First-principles data

According to optB86b-vdW on r2SCAN geometries, Mo diffusing interstitially in iridium monosilicide (IrSi) (#62) (b is the shortest and c the longest lattice vector) (remark: not checked against measurements) has an energy barrier for migration parallel to [010] of 1.53 eV, a 3D migration barrier of 1.69 eV and a solution energy at the highest saddle point, relative to bulk Mo of 4.39 eV.
At the r2SCAN (VASP) level, P_Au at the (111) intrinsic stacking fault in gold (Au) (#225) (bulk site taken as the zero of energy) (remark: not checked against measurements; a lower structure may be missing) shows an E$_{seg}$ (hexagonal stacking, 1.2 Å from the fault midplane) of -0.069 eV, a segregation energy in a cubic-stacked layer 3.6 Å from the fault centre of -0.043 eV, a segregation energy in a cubic-stacked layer 6.0 Å from the fault centre of -0.017 eV and a segregation energy in a cubic-stacked layer 10.7 Å from the fault centre of -0.002 eV.
According to PBE0-D3(BJ)//ωB97X-D3(BJ), the gas-phase dissociative ionization e⁻ + Ru(NH2)(hfac)(CO)2 → Ru(hfac)(CO)2⁺ + NH2 + 2 e⁻ (hfac: hexafluoroacetylacetonato) (remark: not checked against measurements) has a thermodynamic energy threshold E$_{thr}$ at 0 K of 10.57 eV.
At the r2SCAN on HSE06 geometries level, Tc replacing Al (Tc$_{Al}$) in α-aluminum oxide (charge 0, spin 1, about C1 symmetry, nucleus: Tc with 6 O at 2.00 to 2.06 Å, part of the defect and with the most spin) (remark: transition-metal guests' couplings missed their lab check; the orbital term is left out, and may be large) shows an isotropic hyperfine coupling constant a$_{iso}$ of ⁹⁹Tc of -364 MHz and a ⁹⁹Tc dipolar hyperfine constant b (A∥ = a + 2b) of 67.9 MHz.
According to HSE06 hybrid DFT, an In vacancy near the In-terminated InAs(001)/HfO$_2$ interface (6.7 Å into the InAs from interface 2, the lower cation-terminated (001) face of InAs against HfO2, at a site bonded to 4 As) (remark: one site in one model; a broken-symmetry spin state; this method missed its lab check) has a spacing of the (q/q−1) and (q+1/q) charge transition levels, U_eff = ε(q/q−1) − ε(q+1/q), at q = -2 of 0.37 eV.
At the r2SCAN+rVV10//rev-vdW-DF2 level, the reaction Rh(MeCp)(chd)* → Rh(chd)* + (MeCp)* on Rh(211) precovered with 7.3 CO per nm² (1.78 nm² cell, chd: 1,3-cyclohexadiene) (remark: the same calculation in rev-vdW-DF2 missed its lab check on clean surfaces' barriers; the slab's lower magnetic state isn't used) shows an activation barrier relative to the adsorbed reactant of 0.55 eV and a saddle-point energy with respect to the gaseous reactant of -2.35 eV.
At the r2SCAN meta-GGA level, a substitutional La impurity (La$_{C}$) in carbon (C) (#227) (uncharged, spin magnetic moment 1 μ$_B$) (remark: rough, as its electronic state depends on the k-points) shows a shortest La–C interatomic distance of 1.97 Å and a lanthanum–carbon separation for the 2nd through 4th closest neighboring carbon atoms of 2.06 Å.
At the rev-vdW-DF2 level, Rh(CH$_2$CHCH$_2$)(CO) adsorbed on the Al(CH$_3$)-precovered (4.0 nm⁻²), Al/Rh-terminated RhAl(110) surface (cell cross-section 1.01 nm^2) (remark: this method missed its lab check on clean surfaces) shows a formation energy taking Rh(s), CH$_4$(g), H$_2$O(g) and H$_2$(g) as the reference states of 3.45 eV and a coverage-induced change in adsorption energy from the clean surface (positive if weaker) of 0.01 eV.
At the PBEsol ΔSCF on r2SCAN+rVV10 geometries level, a surface Al atom (bonded to 6 Al, and to Cl and W of the adsorbate; 0.3 Å above the adsorbate-free surface's top heavy atom) beside the adsorbed product of the step WCl5 → WCl4* + Cl* on clean Al(111) surface (at a coverage of 0.91/nm²) (remark: its lab check passed, but had no case like this; the product may have lower forms) shows an Al 2p3/2 binding energy (referenced to the Fermi level, calibrated to one measured line) of 73.18 eV and an Al 2p3/2 chemical shift referenced to the substrate's own Al 2p3/2 line of 0.54 eV.
According to PBEsol on HSE06 geometries, a Be–Ca defect pair (Be$_{Ga}$–Ca$_{Ga}$) in β-gallium(III) oxide (charge -1, spin 1/2, on the Ga site with 4 O at a mean 1.84 Å and the Ga site with 6 O at a mean 2.00 Å, about C1 symmetry, nucleus: O with 1 Be at 1.63 Å and 2 Ga at 1.84 to 1.93 Å, 2.41 Å from the atom with the most spin) has an a$_{iso}$(¹⁷O) of -15.5 MHz, an anisotropic part b of the ¹⁷O hyperfine interaction (A∥ = a$_{iso}$ + 2b) of -30.8 MHz, an e²qQ/h for ¹⁷O of 3.49 MHz and a local spin population from Voronoi analysis of 0.193 electrons.
According to r2SCAN meta-GGA, a Ga atom (bonded to 5 O; 2.72 Å from the defect) at interstitial H (charge -1; as a hydroxyl; nearest metals Ga at 2.2 Å, Ga at 2.7 Å, Ga at 2.7 Å, Ga at 2.8 Å and In at 3.0 Å) in amorphous In-Ga-Zn oxide (In:Ga:Zn = 1:4:1) (remark: such values missed their lab check; a learned potential made the glass; metals trap two of the electrons, and in HSE06 such forms are almost never as stable as charge +1; includes a lasting rearrangement of the glass) has a gallium-71 quadrupolar coupling C_Q of -22.9 MHz and an EFG asymmetry parameter η of 0.41.
At the HSE06 on r2SCAN geometries level, C dopant replacing Si at the Frank partial bounding an intrinsic stacking fault in silicon (Si) (#227) (Burgers vector 1/3⟨111⟩, line along ⟨110⟩, fault plane (111), core structure: 5/7 ring, with every atom fourfold, one defect per 15.4 Å of line) (remark: the same calculation in r2SCAN missed its lab check) shows a segregation energy to the dislocation for charge state 0, sign chosen so that positive means attraction of 1.74 eV.
At the r2SCAN + T-matrix and Boltzmann transport level, interstitial Mg in BN (F-43m) (neutral, 1e20 defects/cm³) (remark: this method missed its lab check) shows a lattice thermal conductivity at 300 K with a boundary scattering length of 20 nm of 46.1 W/(m K), a lattice thermal conductivity at 300 K with a boundary scattering length of 100 nm of 89.9 W/(m K) and a lattice thermal conductivity at 300 K with a boundary scattering length of 1000 nm of 137 W/(m K).
According to RPBE on r2SCAN geometries, Pd replacing Ta (Pd$_{Ta}$) in tantalum monocarbide (TaC) (#225) (remark: not checked against measurements) has a dissolution energy of Pd with elemental bulk Pd and Ta as reference states of 4.57 eV.
At the r2SCAN on PBEsol geometries level, randomly distributed Zr_Si substitutional defects in nickel monosilicide (NiSi) (#62) (defect-to-lattice-site ratio 3.1:100, corresponding to 6% of the silicon positions) (remark: many defects may have changed form on relaxing) shows a density of states at the Fermi level of 0.28 states/(eV atom).
According to rev-vdW-DF2, a cluster of 4 Rh atoms on the bare monoclinic ZrO$_2$($\bar{1}$11) surface (most stable configuration found, no reaction with the surface) (remark: the same calculation in r2SCAN+rVV10 missed its lab check; rests on an intact structure that is metastable against reacting with the surface) has an island binding energy per atom with respect to well-separated adatoms (> 0 if bound) of 1.12 eV and an energy required to detach a single atom from the cluster onto the bare surface as an isolated adatom of 2.12 eV.
At the TASK on r2SCAN+rVV10 geometries level, 2H-phase WS$_2$ (P63/mmc) with 4.17% Tc-for-W substitution (dopant concentration 7.7×10²⁰ cm⁻³) (bulk layered, fixed cell of the undoped crystal (r2SCAN+rVV10), periodic neutral dopants, C2v site, SOC excluded) (remark: not checked against measurements; another form is close in energy, and other methods may prefer it) shows a doping-induced shift of the lowest level of the split conduction band edge (minority spin) of -0.311 eV, a spectral weight carried by the lowest level split from the bottom of the conduction band, for minority spin of 13 %, an energy of the second-lowest minority-spin CBM-derived level relative to the undoped CBM of -0.110 eV, a spectral weight of the second-lowest CBM-derived level (minority spin) of 15 %, a doping-induced shift of the third-lowest level into which the conduction band edge splits, minority spin of 0.031 eV and a percentage spectral weight of the third-lowest split CBM level, minority-spin channel of 59 %.
At the LAK on r2SCAN geometries level, an H atom (of a hydroxyl; nearest O at 0.972 and 2.00 Å; its O has Zn at 2.06 Å (which has 4 O), Zn at 2.07 Å (4 O), Zn at 2.12 Å (4 O)) at interstitial H (charge +1; as a hydroxyl; nearest metals Zn at 2.3 Å, Zn at 2.4 Å, Zn at 2.5 Å, Zn at 2.8 Å and In at 3.3 Å) in amorphous In-Zn-O with In:Zn = 1:3 (remark: such values missed their lab check, which had only other elements; a learned potential made the glass; includes a lasting rearrangement of the glass) shows a C_Q(²H) of 0.281 MHz and an EFG asymmetry parameter η of 0.06.
According to r2SCAN+rVV10//rev-vdW-DF2, the reaction Ir(cod)(Cp)* → Ir(Cp)* + cod* on Ir(211) precovered with 7.7 NH per nm² (1.82 nm² cell, cod: 1,5-cyclooctadiene) (remark: the same calculation in rev-vdW-DF2 missed its lab check on clean surfaces' barriers; an adsorbate's ring lies on the surface, and has nearly left its metal; DFT didn't follow the whole path) has an activation barrier relative to the adsorbed reactant of 2.94 eV.
At the r2SCAN ΔSCF on r2SCAN+rVV10 geometries level, an F atom (in F5W; bonded to W) of the adsorbed product of the step WF6 → WF5* + F* on bare TiN(100) (coverage 0.86 per nm²) (remark: its lab check passed, but had no case like this; the program warned about the relaxation's electronic state; the product may have lower forms) shows a F 1s binding energy (referenced to the Fermi level, calibrated to one measured line) of 684.01 eV.
According to rev-vdW-DF2, outward hopping of C atoms at the Al-terminated (001) facet of θ-CuAl$_2$ (1.4 C/nm², most stable site at 2.15–5 Å depth → most stable site at depth ≤ 2.15 Å) (remark: not checked against measurements) has an overall activation barrier E$_a$ (not ZPE-corrected) of 0.55 eV, a change in the energy barrier on including zero-point energy of -0.03 eV and a rate prefactor ν at 300 °C of 7.2e+12 s⁻¹.
According to HSE06 hybrid DFT, a V_O+2H defect near the interface of Al$_2$O$_3$ on In$_{0.5}$Ga$_{0.5}$As(001) with an As-terminated surface (1.0 Å inside the amorphous Al$_2$O$_3$ layer from interface 1, the top As-terminated (001) In$_{0.5}$Ga$_{0.5}$As face) (remark: one site in one model) has a net spin magnetic moment in charge state -2 of 0.00 μ_B.
At the r2SCAN meta-GGA level, vacancy-assisted Li migration in titanium disilicide (TiSi$_2$) (#63) (Si-site substitution plus Si vacancy, a < c < b cell convention) (remark: not checked against measurements) shows an E$_b$(solute–vacancy), with E$_b$ > 0 for attraction of -0.31 eV.
According to r2SCAN meta-GGA, Y-doped cubic SrTiO$_3$ (Pm-3m) with 6.25% of the Sr sites substituted (1.0×10²¹ cm⁻³) (periodic arrangement of neutral dopant atoms, cell size and shape as in the undoped r2SCAN bulk) (remark: the same calculation in HSE06 missed its lab check; forms that distort the whole host were lower) has a relative shift in the optical (conductivity) effective mass caused by the spin–orbit interaction (undoped host, rigid-band model, matched electron concentration) of 1 %.